Calculated properties

| compound | space group | case | functional | remark | lowest stable charge [e] |
|---|---|---|---|---|---|
| cubic ordered Ga₀.₇₅Al₀.₂₅P | #215 | strontium incorporated on the gallium sublattice, alloy with ordered site occupancies | DD-RSH-CAM | this method missed its lab check | -1 |